Simulation summary

| Compound | Symmetry | Theory | Remark | Highest zone-center phonon [cm-1] |
|---|---|---|---|---|
| Y4ScP5 | I4/m | PET-OMat-S (machine-learned potential) | without LO-TO splitting | 295 |